DFT results

## niobium disilicide (#180), carbon trapped by the silicon vacancy, C in 3-fold Si coordination
PBEsol on rescaled r²SCAN geometries results
remark: not checked against measurements
binding energy E_b between the vacancy and the C interstitial (zero-point vibrations omitted, positive if binding is favourable): 1.73 eV
E_b(C–vacancy) for interstitial C (positive = bound, incl. r²SCAN ZPE): 1.72 eV